Simulation summary

Within RPBE-D3//r2SCAN+rVV10, ZrCp(NMe2)3 adsorbed on hydroxylated β-Ga2O3(010), with 5.8 terminal OH and 5.8 bridging OH per nm² (intact molecule, surface coverage 0.73 nm^-2) (remark: not checked against measurements) is found to have an Ead (negative values indicate attraction to the surface) of -1.14 eV. Within LDA + Kubo-Greenwood on PBEsol geometries, randomly placed La atoms on Si sites in LaSi2 [I41/amd] (6.2 per 100 lattice sites, or 9% of the Si sites, atoms at rest, averaged over directions) (remark: from only two cells; the lattice partly rebuilt itself on relaxing; a cell changed shape, which a film might not allow) is found to have an electrical resistivity in the T → 0 limit of 104 μΩ-cm and a residual resistivity per unit defect concentration of 17 μΩ cm per % of sites.